Computed values

1. monoclinic AgAuIn₂O₄ (P2/m, no. 10): HSE06 hybrid DFT calculated band gap 1.4 eV
2. AlBN2 (P-4m2), neutral B vacancy, 32-atom cell: LMBJ (remark: doubtful: the cell, or its vacuum, may be too small for this result) M_tot per cell 1 μB, largest on-site spin moment 0.390 μB